PET-MAD-S 1.6 (machine-learned potential) run on rhombohedral WVCN [No. 160] finished: energy of formation = -0.43 eV per atom
GGA-PBE run on PdCd2Al [Pm] (remark: doubtful: it includes the strain energy of another functional's geometry) finished: energy of formation = -0.25 eV per atom
PET-MAD-S 1.6 (machine-learned potential) run on monoclinic Ga3InCd2S8 [No. 5] finished: energy of formation = -0.83 eV per atom
GGA-PBEsol run on TiIrO4 [Cmmm] finished: energy of formation = -1.93 eV per atom
GGA-PBEsol run on NaNO2 [Imm2] (remark: doubtful: it includes the strain energy of another functional's geometry) finished: energy of formation = -0.94 eV per atom [measured: formation enthalpy -358.7 kJ/mol (298 K)]
SevenNet-l3i5 (machine-learned potential) run on CuSe [P4/nmm], sheet, 1 layer (remark: doubtful: it includes the strain energy of another functional's geometry) finished: energy of formation = -0.08 eV per atom
PET-OMat-S (machine-learned potential) run on monoclinic Ni3Pt2PdGe2Si [No. 6] finished: energy of formation = -0.44 eV per atom
GGA-PBE run on tetragonal PbCs2GeI4Br2 [No. 139] (remark: doubtful: it includes the strain energy of another functional's geometry) finished: energy of formation = -1.15 eV per atom
RPBE run on cubic TiSnSrBaO6 [No. 216] finished: energy of formation = -2.43 eV per atom
GGA-PBEsol run on trigonal AlCuNi [No. 156] finished: energy of formation = -0.23 eV per atom
GGA-PBE run on cubic GaIn3P4 [No. 215] finished: energy of formation = -0.27 eV per atom
GGA-PBE run on RuNiSi2 [P4/mmm] (remark: doubtful: it includes the strain energy of another functional's geometry) finished: energy of formation = -0.43 eV per atom